Simulation summary

* GeBrI, ultrathin sheet: GGA-PBEsol (remark: doubtful) ionization potential 6.30 eV